According to r²SCAN, Pd6AgZn2 (Fmmm) has an electric field gradient Vzz at Ag of -1.27 ×10²¹ V/m², an electric field gradient asymmetry η at the silver nucleus of 0.73, an electric field gradient Vzz at Zn of -1.02 ×10²¹ V/m², an electric field gradient asymmetry η at the zinc nucleus of 0.34, a Zn quadrupolar coupling magnitude of 3.00 MHz and a highest Zn NQR frequency of 0.880 MHz.
At the r²SCAN level, LiAcVN3 (Cmcm) shows a calculated min. direct gap (incl. SOC) of 0.98 eV.
At the r²SCAN level, the 119Sn Mössbauer resonance in In3Sn (I4/mmm) shows a Sn Mössbauer isomer shift with respect to CaSnO3 or SnO2 of 2.86 mm/s, a QS(Sn) of -0.16 mm/s, an electric field gradient Vzz at Sn of 1.90 ×10²¹ V/m² and an electric field gradient asymmetry η at the tin nucleus of 0.00.
According to r²SCAN, BaRhRuO6 (P312) has an oxygen 2p occupation number per atom of 4.9 and a centre of gravity of the occupied O 2p states with respect to the top of the valence band of -3.68 eV.
At the r²SCAN level, Ca3Au7Sn2Ge2 (Imm2) shows a ρλ product along the least favorable axis of 27.9 ×10⁻¹⁶ Ω m².
At the r²SCAN level, CaAg5In2 (Immm) shows a width of the hyperbolic region of 0.00 eV and a mean ε2 over 800–2500 nm (interband only, no Drude term) of 36.
At the r²SCAN level, LaTiNbIr2 (I-4m2) shows a real permittivity ε′ at 633 nm of 1.9 and an optical dielectric constant (imaginary part, 633 nm) of 25.
At the r2SCAN+rVV10 shifted to the HSE06 gap level, NaTbSnCl6 (P-31c) shows a n⊥c (λ = 589 nm) of 1.96 and an index of refraction for c-polarized light (589 nm) of 1.94.
According to r2SCAN+U, Cu2MnCl6 (P21/c) has a conduction-band effective mass of 2.10 m_e.
At the r²SCAN level, MgPd2Al (P4/mmm) shows a color coordinate L* of 82, a CIE 1976 a* coordinate of 7, a colour coordinate b* of 29 and a CIELAB chroma C* of 29.
At the r²SCAN level, BaIn4 (C2/m) shows a D(EF) of 0.29 per eV per atom.
According to r2SCAN+U, Na2NiInO4 (P2/m) has a D(EF) of 0.12 per eV per atom.
At the r²SCAN level, the 121Sb Mössbauer spectrum of ScAuSb2 (Cm) shows a site-averaged isomer shift δIS (rel. to InSb) of -1.23 mm/s.
According to r²SCAN, ScZr6Zn (Amm2) has a formation enthalpy of 0.02 eV/atom.
At the r2SCAN+U+rVV10 level, Cs3Ag2VCl9 (P-3m1) shows a distance between the nearest vanadium and chlorine atoms of 2.40 Å, a distance between the nearest silver and chlorine atoms of 2.55 Å and a distance between the nearest cesium and chlorine atoms of 3.58 Å.
According to HSE, Na2Er2B2TeO10 (P21/c) (remark: 4f levels left out) has a calculated minimum direct energy gap of 5.10 eV, a calculated SOC-corrected band gap of 5.05 eV and a calculated min. direct gap (incl. SOC) of 5.10 eV.
According to r2SCAN+rVV10, Cs8AmO6 (R-3) has a distance between the nearest americium and oxygen atoms of 2.29 Å and a distance between the nearest cesium and oxygen atoms of 2.64 Å.
According to r²SCAN, CoIr2 (Immm) has a density of states at the Fermi level with spin-orbit coupling of 1.09 per eV per atom and a SOC-corrected cohesive energy of 5.77 eV/atom.
At the r²SCAN level, Sr2NiSn6 (Amm2) shows an ε2^inter(0.5 eV) of 42, an ε2^inter(0.75 eV) of 29, an ε2^inter(1 eV) of 32, an ε2^inter(1.25 eV) of 23, an ε2^inter(1.5 eV) of 18 and an ε2^inter(2 eV) of 15.
According to r2SCAN shifted to the HSE06 gap, LuCuB5O10 (Ibam) has a refractive index na at 589 nm of 1.62, a refractive index n along [010] at λ = 589 nm of 1.73 and an index of refraction for c-polarized light (589 nm) of 1.72.
According to r2SCAN+rVV10, Ta2MoTe2S4 (P3m1) has a bulk modulus of 34.7 GPa.
At the r²SCAN level, V2Se3 (P-1) shows a second-order elastic constant C45 of -1.3 GPa, a second-order elastic constant C46 of 3.5 GPa and a second-order elastic constant C56 of 0.1 GPa.
According to r²SCAN, Ba8In2Ga (C2/m) has a formation enthalpy of -0.34 eV/atom.
At the r²SCAN level, SrCaRuO4 (I4mm) shows a 400–700 nm absorption cross section per volume of a sphere in water in the small-particle limit of 6.8 μm²/μm³ and a 700–1350 nm absorption cross section per volume of a sphere in water in the small-particle limit of 14 μm²/μm³.